DFT-PBEsol predicts that a fully strained (unrelaxed in-plane) epitaxial Pt layer on Al(110) (remark: the same calculation in r2SCAN+rVV10 missed its lab check on wetting; the first layer mixes with or tears the substrate; a form with a torn or sheared substrate is lower) has an energy to add 2 monolayers together from the unstrained bulk metal, per cell with one atom in each of -1.08 eV.
rev-vdW-DF2 predicts that Cu in place of one Si atom 0.6 Å below the Co/Si-terminated CoSi(100) surface (remark: this method missed its lab check on pure metals) has an energy change on moving the impurity to this site from an equivalent site 4.4 Å below the surface of -0.05 eV.